DFT results

Formula  Space group  Case  Method  Remark  Result  experimental value
GeSn5N8  I-4  -  DFT (PBEsol)  doubtful: the gap is so narrow that the bands may be inverted  orientationally averaged effective hole mass (harmonic average) 1.658 m₀  -
Ga2S3  R-3c  +3.6% biaxial strain in the (0001) plane  DFT (PBEsol)  -  min. optical phonon freq. at Γ (imag. as negative) 80.46 cm-1  -
W2MoReS8  Pmm2  +0.75% biaxial strain in the (010) plane  PBE+D3(BJ)  -  mean atomic volume 17.5 A^3/atom  -
Pd$_{2}$CuSn  P$\bar{6}$m2, no. 187  -  r2SCAN meta-GGA  -  mean atomic volume 18.0 A^3/atom  -
In3Au  Fm-3m  -  PET-OMat-S (machine-learned potential)  -  min. optical phonon freq. at Γ (imag. as negative) 13.22 cm-1  -
HfZr$_{3}$Si$_{4}$O$_{4}$  I4mm, no. 107  -  r2SCAN meta-GGA  -  mean atomic volume 13.1 A^3/atom  -
CuMnSbO$_{4}$  Pnma, no. 62  -  PBE+U  -  enthalpy of formation -1.49 eV/atom  -
Ga2TeS  P4/mmm  at 1 GPa  DFT (PBE)  -  mean atomic volume 22.1 A^3/atom  -
Li$_{2}$TaNbO$_{6}$  C2, no. 5  -4.5% biaxial strain in the (001) plane, other dimensions held  DFT (PBE)  doubtful  orientationally averaged effective hole mass (harmonic average) 1.492 m₀  -
Fe$_{2}$Pt$_{3}$Ni$_{3}$  P4mm, no. 99  +2% uniaxial strain along [001]  MACE-MPA-0 (machine-learned potential)  -  strain energy 2.868 meV per atom; uniaxial stress (tension positive) 3.467 GPa  -
AgAlSi$_{2}$N$_{4}$  I$\bar{4}$, no. 82  -  DFT (PBE)  -  mean atomic volume 10.7 A^3/atom  -
Pb2SnTiO6  Pmm2  -  MACE-MPA-0 (machine-learned potential)  -  enthalpy of formation -2.00 eV/atom  -
ZrTa$_{2}$Ge$_{3}$  P$\bar{3}$m1, no. 164  -  r2SCAN meta-GGA  doubtful: it includes the strain energy of another functional's geometry  enthalpy of formation -0.24 eV/atom  -
C (carbon)  Ia$\bar{3}$, no. 206  +2.4% biaxial strain in the (110) plane  PBE0@PBE  -  theoretical minimum vertical band gap 4.358 eV  unstrained C (diamond, Fd-3m): smallest direct gap 7.3 eV (298 K)
ordered In$_{1.5}$Al$_{0.5}$O$_{3}$  R3, no. 146  -1% biaxial strain in the (10-10) plane  SevenNet-0 (machine-learned potential)  -  strain energy 1.812 meV per atom; mean biaxial stress (tension positive) -2.424 GPa  -
ordered BaS$_{0.5}$Te$_{0.5}$  R$\bar{3}$m, no. 166  -  SCAN  doubtful: it includes the strain energy of another functional's geometry  enthalpy of formation -2.20 eV/atom  -
ordered Ta$_{0.5}$Nb$_{0.5}$C  P$\bar{6}$, no. 174  -  DFT (PBE)  -  mean atomic volume 12.2 A^3/atom  -
Cs2Tl2Br3Cl3  Fmm2  -  r2SCAN+D4  doubtful: it includes the strain energy of another functional's geometry  enthalpy of formation -1.51 eV/atom  -
Al$_{2}$NP  P3m1, no. 156  -1.2% biaxial strain in the (10-10) plane  PET-MAD-S 1.6 (machine-learned potential)  -  strain energy 3.444 meV per atom; mean biaxial stress (tension positive) -3.136 GPa  -
AlB2-type hafnium diboride  P6/mmm, no. 191  -  DFT (PBEsol)  -  enthalpy of formation -1.10 eV/atom  formation enthalpy -80 kcal/mol (298 K)
Nb$_{2}$SSe$_{2}$Te  P3m1, no. 156  -  vdW-DF-C09  -  theoretical band gap 0.00 eV  -
Sn$_{5}$CuO$_{6}$  Pm, no. 6  -  PBE+D3(BJ)  -  enthalpy of formation -1.18 eV/atom  -
antiperovskite Ti3InC  Pm-3m  -  MACE-MPA-0 (machine-learned potential)  -  enthalpy of formation -0.55 eV/atom  -
BaZrIn$_{6}$  P4/mmm, no. 123  -  PET-OMat-S (machine-learned potential)  -  mean atomic volume 27.1 A^3/atom  -